Crystal & Space group & Theory & Remark & Electron effective mass m* [m0] \\
\hline
Ca$_2$Br$_7$Cl & P1 & r²SCAN & doubtful: two programs disagree under PBEsol & 0.96 \\
Rb$_2$YSbTe$_4$ & P2/m & PBEsol & doubtful & 0.20 \\
CsKNaAu₃Bi₂ & R3m & r²SCAN+SOC & doubtful: the gap is so narrow that the bands may be inverted & 0.07 \\
PtGe$_3$S$_4$Se$_2$Te$_2$ & P1 & HSE06+D3(BJ) & - & 0.42 \\
YAgSe2 & P2/m & PBEsol & - & 0.42 \\
TiSiO$_4$ & Pnc2 & r²SCAN & - & 2.38 \\
Li$_3$AsO$_4$ & I-42m & r²SCAN & - & 0.58 \\
keutschite (AgCu$_2$AsS$_4$) & - & HISS & - & 0.24 \\
PbTi2SnO6 & Amm2 & LDA & doubtful & 1.21 \\
Ba2TaNO3 & Cmcm & PBEsol & doubtful & 0.28 \\
Cd$_4$SeSPo$_2$ & I-4 & r²SCAN & - & 0.04 \\
CsNa$_2$BN$_2$ & I4/mmm & MS1 & - & 0.37 \\
MgInAlTe4 & I-4 & r²SCAN+SOC & - & 0.45 \\
BaCdSnO$_4$ & Pmc2$_1$ & AM05 & - & 0.30 \\
MgZnGeSe4 & I-4 & r²SCAN+D3(BJ)-ATM & doubtful & 0.79 \\
K$_3$BrCl$_2$F$_6$ & C2/m & PBEsol & - & 1.19 \\
As$_4$Se$_4$I$_3$Br & Cm & HSE06+D3(BJ) & - & 0.22 \\
Mg6ZnO7 & R-3m & PBEsol & - & 0.42 \\
Hf$_3$SSe$_5$ & P31m & MS1 & - & 0.49 \\
ZrPt$_2$Se$_5$Te & Cm & optB88-vdW & doubtful & 0.55 \\
BaTa$_2$As$_2$O$_{11}$ & R-3m & r²SCAN+D3(BJ) & - & 0.70 \\
As$_2$S$_2$Se & R3m & r²SCAN+rVV10 & - & 0.21 \\
MgZnPoTe & Cc & SCAN & - & 0.09 \\
Pb$_4$S$_3$Se & I4/mmm & TASK & - & 0.21 \\
MgZn$_4$O$_5$ & I-4 & mTASK & - & 0.29 \\
YRhTe & F-43m & LDA & - & 0.17 \\
Ga4AlSb5 & Imm2 & HSE06 & - & 0.05 \\
RbKBr2F2 & Cmcm & r²SCAN+D3(BJ)-ATM & - & 1.22 \\
Cs$_4$Au$_2$SbAs & Amm2 & AK13 & - & 0.61 \\
Li$_2$AlBS$_4$ & I-4 & PBEsol & - & 0.44 \\
AsAt3 & R-3 & rMS-RPBEl & - & 0.43 \\
Cu$_2$O$_3$ & Fdd2 & AK13 & - & 1.22 \\